With DFT (LDA), we obtain for Ti6InBi in P-6m2 a calculated band gap of 0.00 eV. Calculations on Ti2WAl3 in R-3m with DFT-PBEsol yield a volume per atom of 16.0 Å3/atom. Calculations on copper aluminum telluride in R3m with rev-vdW-DF2 yield a volume per atom of 28.6 Å3/atom. With DFT (r2SCAN), we obtain for CsKNaLuF6 in I-4 a volume per atom of 17.1 Å3/atom.